With r2SCAN, we obtain for an O atom (bonded to 3 Ga; 3.25 Å from the defect) at interstitial H (charge +1; as a hydroxyl; nearest metals Ga at 2.3 Å, Ga at 2.4 Å, Ga at 2.4 Å, Ga at 2.5 Å and Ga at 2.9 Å) in amorphous-phase Ga₂O₃ (remark: such values missed their lab check; a learned potential made the glass) a ¹⁷O C_Q of 4.73 MHz and an EFG asymmetry parameter η of 0.23. Calculations on an O atom (bonded to 1 In and 2 Ga at 1.83 to 2.44 Å) in amorphous multicomponent oxide with In, Ga and Zn cations in a mole ratio of 1:4:1 (non-defective cell, melt-quench realization 4) with HSE06 on r2SCAN geometries (remark: such values missed their lab check; a learned potential made the glass) yield a ¹⁷O C_Q of 6.07 MHz. With r2SCAN, we obtain for an O atom (bonded to 1 Ga and 2 Zn at 1.81 to 2.00 Å) in amorphous Ga-Zn oxide (Ga:Zn = 1:5) (defect-free, quenched sample 5) (remark: such values missed their lab check; a learned potential made the glass; the sign means little, as η is near 1) a ¹⁷O C_Q of -3.88 MHz and an EFG asymmetry parameter η of 0.98. Calculations on an O atom (bonded to 1 In and 3 Zn at 1.90 to 2.17 Å) in amorphous In-Zn oxide (In:Zn = 1:3) (defect-free, quenched sample 5) with HSE06 on r2SCAN geometries (remark: such values missed their lab check; a learned potential made the glass) yield a ¹⁷O C_Q of 1.09 MHz. Calculations on an O atom (bonded to 3 Ga at 1.89 to 1.92 Å) in amorphous Ga-Zn-O with Ga:Zn = 1:1 (non-defective cell, melt-quench realization 3) with HSE06 on r2SCAN geometries (remark: such values missed their lab check; a learned potential made the glass) yield a ¹⁷O C_Q of 6.05 MHz. With r2SCAN, we obtain for an O atom (bonded to 3 Ga; 2.69 Å from the defect) at an O vacancy holding one H (charge -1; as H on metal; the missing O was bonded to 2 Ga and 1 Zn; nearest metals Ga at 1.4 Å, Ga at 2.1 Å, Zn at 2.6 Å, Ga at 2.9 Å and Ga at 3.1 Å) in amorphous multicomponent oxide with In, Ga and Zn cations in a mole ratio of 1:2:1 (remark: such values missed their lab check; a learned potential made the glass; it may ionize in a larger cell; metals trap two of the electrons, and in HSE06 such forms are almost never as stable as charge +1) a ¹⁷O C_Q of 6.22 MHz and an EFG asymmetry parameter η of 0.21. Calculations on an O atom (bonded to 2 Ga and 1 Zn at 1.86 to 1.97 Å) in amorphous Ga-Zn-O with Ga:Zn = 2:1 (non-defective cell, melt-quench realization 3) with HSE06 on r2SCAN geometries (remark: such values missed their lab check; a learned potential made the glass) yield a ¹⁷O C_Q of -4.87 MHz. With r2SCAN, we obtain for an O atom (bonded to 2 In and 2 Zn; 2.88 Å from the defect) at an O vacancy (charge +2; the missing O was bonded to 2 In and 2 Zn; nearest metals In at 2.2 Å, Zn at 2.3 Å, Zn at 2.5 Å, In at 2.7 Å and Zn at 2.9 Å) in amorphous In-Zn-O with In:Zn = 1:1 (remark: such values missed their lab check; a learned potential made the glass; includes a lasting rearrangement of the glass) a ¹⁷O C_Q of -1.82 MHz and an EFG asymmetry parameter η of 0.18. With r2SCAN, we obtain for an O atom (bonded to 2 In and 1 Ga at 1.92 to 2.13 Å) (the lower in coupling of 2 such) in amorphous In-Ga-O with In:Ga = 2:1 (non-defective cell, melt-quench realization 3) (remark: such values missed their lab check; a learned potential made the glass) a ¹⁷O C_Q of 4.71 MHz and an EFG asymmetry parameter η of 0.38. Calculations on an O atom (bonded to 4 Zn at 1.92 to 2.07 Å) in amorphous In-Zn-O with In:Zn = 1:2 (non-defective cell, melt-quench realization 5) with r2SCAN (remark: such values missed their lab check; a learned potential made the glass) yield a ¹⁷O C_Q of -1.48 MHz and an EFG asymmetry parameter η of 0.74. Calculations on an O atom (bonded to 3 In and 1 Zn; 2.88 Å from the defect) at an O vacancy with one H 2.5 Å away (charge -1; as H on metal; the missing O was bonded to 3 In and 1 Ga; the metals nearest to the vacant site are Ga at 1.6 Å, In at 2.1 Å, In at 2.2 Å, In at 2.4 Å and In at 3.6 Å) in amorphous multicomponent oxide with In, Ga and Zn cations in a mole ratio of 10:1:1 with r2SCAN (remark: such values missed their lab check; a learned potential made the glass; the structure isn't a minimum in HSE06; metals trap two of the electrons, and in HSE06 such forms are almost never as stable as charge +1) yield a ¹⁷O C_Q of -2.90 MHz and an EFG asymmetry parameter η of 0.86. Calculations on an O atom (bonded to 2 In and 2 Ga; 2.89 Å from the defect) at an O vacancy (charge 0; the missing O was bonded to 2 Ga; nearest metals Ga at 1.6 Å, Ga at 1.7 Å, Ga at 2.6 Å, In at 3.3 Å and In at 3.5 Å) in amorphous In-Ga-O with In:Ga = 1:2 with HSE06 on r2SCAN geometries (remark: such values missed their lab check; a learned potential made the glass) yield a ¹⁷O C_Q of -2.99 MHz. Calculations on an O atom (bonded to 1 Ga and 2 Zn; 3.05 Å from the defect) at interstitial H (charge +1; as a hydroxyl; nearest metals Zn at 2.4 Å, Ga at 2.4 Å, Zn at 2.5 Å, Zn at 2.7 Å and Ga at 2.9 Å) in amorphous Ga-Zn-O with Ga:Zn = 1:2 with HSE06 on r2SCAN geometries (remark: such values missed their lab check; a learned potential made the glass) yield a ¹⁷O C_Q of 5.10 MHz. With LAK on r2SCAN geometries, we obtain for an O atom (bonded to 3 Ga; 3.93 Å from the defect) at an O vacancy (charge +2; the missing O was bonded to 1 In and 2 Ga; nearest metals Ga at 2.1 Å, In at 2.3 Å, Ga at 2.4 Å, Ga at 3.0 Å and In at 3.5 Å) in amorphous In-Ga-O with In:Ga = 1:1 (remark: such values missed their lab check; a learned potential made the glass) a ¹⁷O C_Q of 5.23 MHz. Calculations on an O atom (bonded to 1 In and 2 Zn at 1.92 to 2.08 Å) in amorphous In-Zn-O with In:Zn = 2:1 (non-defective cell, melt-quench realization 4) with r2SCAN (remark: such values missed their lab check; a learned potential made the glass) yield a ¹⁷O C_Q of 4.17 MHz and an EFG asymmetry parameter η of 0.62. Calculations on an O atom (bonded to 4 In; 2.72 Å from the defect) at an O vacancy holding one H (charge +1; as H on metal; the missing O was bonded to 3 In; nearest metals In at 1.9 Å, In at 2.1 Å, In at 2.3 Å, In at 3.1 Å and Ga at 3.3 Å) in amorphous multicomponent oxide with In, Ga and Zn cations in a mole ratio of 2:1:1 with r2SCAN (remark: such values missed their lab check; a learned potential made the glass; the sign means little, as η is near 1) yield a ¹⁷O C_Q of -3.36 MHz and an EFG asymmetry parameter η of 0.97.